Calculated properties

| Formula | Symmetry | System | Functional | Remark | Result |
|---|---|---|---|---|---|
| Ta3W2Mo4 | P-3m1, No. 164 | Ti-for-Ta substitution (14-fold site), on 1 of 12 sublattice sites | r2SCAN | - | electronic density of states near the Fermi level (within about 0.4 eV) 0.521 states/eV per atom |
| CaLaPt4Sn2 | P-6m2, No. 187 | Sb-for-Sn substitution, on 1 of 8 sublattice sites | PBEsol | - | substitution energy 0.14 eV |
| SrNi2Ga9 | P6/mmm | In substituting for Ga (2-fold site), 1 in 18 | r2SCAN | doubtful: the cell's symmetry or starting geometry may have kept it from a lower structure | substitution energy 0.64 eV |
| PtAuGa2 | P-3m1, No. 164 | Si-for-Ga substitution, 16.7% Si-doped | HSE06 | - | electronic density of states near the Fermi level (within about 0.4 eV) 0.341 states/eV per atom |
| InAl3As3Sb | R3m | neutral As-on-Sb antisite, 32-atom cell, from the pure elements | optPBE-vdW | - | defect formation enthalpy ΔHf -0.71 eV |
| (10-10)-oriented PbSnS2 surface | P-3m1, No. 164 | 8.3 Å thick film | PBEsol | - | electron affinity (EA) 4.09 eV |
| LiNi2IO6 | R3 | neutral Li vacancy, 40-atom cell, from the pure elements | r2SCAN | - | defect formation enthalpy ΔHf 4.74 eV |
| Ag2HgGeTeS3 | P1 | - | GW (G0W0 from r2SCAN) | - | calculated energy band gap 1.26 eV |
| Sr4ZnIn | P4/mmm, No. 123 | - | SevenNet-0 (machine-learned potential) | - | elastic tensor component C44 4.82 GPa; νH 0.307; speed of sound (longitudinal, polycrystalline) 2.636 km s⁻¹; S-wave velocity of the polycrystalline material 1.391 km s⁻¹; θD^el 135.4 K |
| Ag3PSe4 | Pmn21, No. 31 | Te-for-Ag substitution (site 1 of 2), on 1 of 12 sublattice sites | LDA | doubtful: it includes the strain energy of another functional's geometry | substitution energy 1.01 eV |
| 1T-HfTe2 | - | ultrathin sheet, 3-layer | r2SCAN | - | work function φ 4.83 eV |
| ordered In0.5Ga0.5P0.25Sb0.75 | R-3m, No. 166 | - | TASK | - | electronic density of states near the Fermi level (within about 0.2 eV) 0.418 states/eV per atom |
| LiZnCl3 | Cmc21, No. 36 | - | HSE03 | - | calculated minimum direct band gap 5.643 eV |
| CsScS2 | P63/mmc | (11-20) surface, 3.8 Å film | HISS | - | electron affinity (EA) 1.58 eV |
| Zr4NbC5 | R-3m, No. 166 | - | SG4 | - | electronic density of states near the Fermi level (within about 0.4 eV) 0.239 states/eV per atom |
| M-type GdTaO4 | C2/c | - | PBEsol | - | highest spin moment of any atom 6.871 μB |